compound, space group, case, method, remark, result
HfSe2, -, "Se-site P in a sheet, with 4.17% phosphorus and -0.8% equibiaxial strain in the sheet plane", DFT-PBE, -, theoretical widest band gap in the vicinity of the Fermi level 0.353 eV; theoretical energy gap between occupied and unoccupied states 0.000 eV
ScCdInO4, R3m, "(11-20) surface, 3.4 Å film", DFT (LDA), -, theoretical smallest direct gap 2.038 eV
beta-Ga2O3, -, "(100) slab, 11.8 Å thick film", HSE06@PBE, -, ionization potential 8.31 eV
InScN2, #166, "(10-10) slab, 3.8 Å thick film", vdW-DF-C09, doubtful: it includes the strain energy of another functional's geometry, surface energy 2.04 J m-2
L11 CuPt, -, "neutral antisite Cu on the Pt sublattice, 32-atom supercell, Cu-rich conditions", DFT-PBEsol, -, formation energy E_f -0.03 eV
Fe2KAs2, #139, -, AM05, -, magnetization M 0.27 μB/atom
Ga3PN2, #36, -, DFT-PBE, -, average high-frequency dielectric constant 8.156; static refractive index n(0) averaged over directions 2.856
AlB2-type ScB2, -, "(11-20) slab, 10.9 Å thick film", DFT-PBEsol, -, surface energy 3.27 J m-2
alpha-Li3Sb, -, "neutral Sb self-interstitial, 24-atom supercell", DFT-PBEsol, -, max. displacement of host atoms 2.273 Å
Pt5PdGe3, #38, -, DFT-PBEsol, -, E_form -0.43 eV/atom
Zn3CdS4, -, "(11-20) surface slab, roughly 8 angstroms thick, using the ordered phase's crystallographic axes, outermost sulfur atoms replaced by tellurium", PBE+D3, -, theoretical band gap 2.26 eV
In2GaAs3, P3m1, "(11-20) surface, 6.3 Å film", DFT-PBEsol, -, surface energy 0.59 J m-2